{"compound": "monoclinic SnSi4C3Ge2", "space_group": "Cm, monoclinic", "system": "neutral Li interstitial, periodic cell with 30 atoms", "method": "DFT-PBEsol", "electronic DOS in a window of about ±0.4 eV centered on the Fermi energy [states/eV per atom]": 0.204}
{"compound": "orthorhombic hafnium titanium silicide (HfTi3Si8)", "space_group": "C222, orthorhombic", "method": "DFT-PBE", "electronic DOS in a window of about ±0.4 eV centered on the Fermi energy [states/eV per atom]": 0.338}
{"compound": "triclinic yttrium aluminum tin silicide (Y2AlSnSi2)", "space_group": "P-1, triclinic", "method": "DFT-PBE", "electronic DOS in a window of about ±0.4 eV centered on the Fermi energy [states/eV per atom]": 0.403}
{"compound": "Pt3Se4S2", "space_group": "R3", "method": "DFT-PBE", "remark": "doubtful", "electronic DOS in a window of about ±0.4 eV centered on the Fermi energy [states/eV per atom]": 0.200}
{"compound": "hexagonal Ba-Au compound BaAu5", "space_group": "P6/mmm, hexagonal", "method": "DFT-r2SCAN", "electronic DOS in a window of about ±0.4 eV centered on the Fermi energy [states/eV per atom]": 0.381}
{"compound": "rhombohedral diiron trioxide", "space_group": "R-3c, rhombohedral", "system": "Ni-on-Fe substitution, doped with 25% nickel", "method": "r2SCAN+rVV10", "electronic DOS in a window of about ±0.4 eV centered on the Fermi energy [states/eV per atom]": 0.423, "spin polarization around the Fermi energy [%]": -71.61, "total magnetic moment per cell [μ_B]": 5.998, "maximum spin magnetic moment on a single atom [μ_B]": 1.528}
{"compound": "rhombohedral bismuth antimonide (Bi7Sb)", "space_group": "R-3m, rhombohedral", "system": "pair in the far arrangement", "method": "DFT (LDA)", "remark": "doubtful", "electronic DOS in a window of about ±0.4 eV centered on the Fermi energy [states/eV per atom]": 0.191}
{"compound": "cubic manganese cobalt iron oxide (MnCoFe4O8)", "space_group": "F-43m, cubic", "method": "DFT-PBEsol", "remark": "doubtful", "electronic DOS in a window of about ±0.4 eV centered on the Fermi energy [states/eV per atom]": 0.784, "spin polarization around the Fermi energy [%]": -79.26, "energy relative to the composition-weighted average of CoFe2O4 and MnFe2O4 in their Fd-3m forms [meV/atom]": 3.447}
{"compound": "cubic copper strontium hydride (CuSrH3)", "space_group": "Pm-3m, cubic", "system": "Pt-on-Cu substitution, on 1 of 8 sublattice sites", "method": "DFT-PBEsol", "electronic DOS in a window of about ±0.4 eV centered on the Fermi energy [states/eV per atom]": 0.074}
{"compound": "4H-metallic silver", "space_group": "P63/mmc, hexagonal", "method": "DFT-PBEsol", "remark": "doubtful", "electronic DOS in a window of about ±0.4 eV centered on the Fermi energy [states/eV per atom]": 0.271}
{"compound": "rhombohedral Ge7Si", "space_group": "R3, rhombohedral", "system": "B-on-Si substitution, on 1 of 4 sublattice sites", "method": "PBEsol+D3(BJ)", "electronic DOS in a window of about ±0.4 eV centered on the Fermi energy [states/eV per atom]": 0.156}
{"compound": "D03 Ti3Nb", "method": "DFT-PBE", "electronic DOS in a window of about ±0.4 eV centered on the Fermi energy [states/eV per atom]": 1.865, "spin polarization around the Fermi energy [%]": 7.43, "maximum spin magnetic moment on a single atom [μ_B]": 0.639}
{"compound": "bilayer iridate Sr3Ir2O7", "space_group": "Ccce, orthorhombic", "system": "neutral missing O atom (site 1 of 3), periodic cell with 48 atoms", "method": "DFT-PBEsol", "remark": "doubtful", "electronic DOS in a window of about ±0.4 eV centered on the Fermi energy [states/eV per atom]": 0.513}
{"compound": "SnGeSe4", "space_group": "P-3m1", "method": "r2SCAN+D3(BJ)", "remark": "doubtful", "electronic DOS in a window of about ±0.4 eV centered on the Fermi energy [states/eV per atom]": 0.159}
{"compound": "monoclinic gold zinc phosphide (AuZnP3)", "space_group": "C2/m, monoclinic", "system": "Al-on-Zn substitution, doped with 16.7% aluminum", "method": "vdW-DF-C09", "electronic DOS in a window of about ±0.4 eV centered on the Fermi energy [states/eV per atom]": 0.258}
{"compound": "Mo3Sb7", "space_group": "Im-3m", "method": "DFT (LDA)", "remark": "doubtful", "electronic DOS in a window of about ±0.4 eV centered on the Fermi energy [states/eV per atom]": 0.723}
{"compound": "CsRbOs4O12", "space_group": "I-4m2", "system": "neutral O vacancy (site 2 of 2), 36-atom cell", "method": "DFT-PBEsol", "electronic DOS in a window of about ±0.4 eV centered on the Fermi energy [states/eV per atom]": 0.535}
{"compound": "TaMoTe2Se2", "system": "two-dimensional (2D) nanosheet", "method": "DFT-r2SCAN", "remark": "doubtful", "electronic DOS in a window of about ±0.4 eV centered on the Fermi energy [states/eV per atom]": 0.511}
{"compound": "trigonal InGaNAs", "space_group": "P3m1, trigonal", "system": "Ge-on-N substitution, ε_biaxial = +2.4%, strain plane (0001) in the ordered-cell basis, doping level 1/9", "method": "DFT-PBEsol", "electronic DOS in a window of about ±0.4 eV centered on the Fermi energy [states/eV per atom]": 0.270}
{"compound": "pyrite-type palladium diselenide", "system": "S-on-Se substitution, on 1 of 16 sublattice sites", "method": "DFT-r2SCAN", "electronic DOS in a window of about ±0.4 eV centered on the Fermi energy [states/eV per atom]": 0.551}
{"compound": "MgNi4S8", "space_group": "R-3m", "method": "DFT-r2SCAN", "remark": "doubtful", "electronic DOS in a window of about ±0.4 eV centered on the Fermi energy [states/eV per atom]": 0.484}
{"compound": "monoclinic titanium iridium platinum silicide (Ti2IrPtSi4)", "space_group": "Pm, monoclinic", "method": "DFT-PBE", "electronic DOS in a window of about ±0.4 eV centered on the Fermi energy [states/eV per atom]": 0.466}
{"compound": "trigonal hafnium molybdenum carbide (HfMoC2)", "space_group": "P-3m1, trigonal", "system": "Nb-on-Hf substitution, on 1 of 9 sublattice sites", "method": "DFT-PBE", "electronic DOS in a window of about ±0.4 eV centered on the Fermi energy [states/eV per atom]": 0.467}
{"compound": "cubic Si4GeC3", "space_group": "P-43m, cubic", "method": "r2SCAN+rVV10", "remark": "doubtful", "electronic DOS in a window of about ±0.4 eV centered on the Fermi energy [states/eV per atom]": 0.087}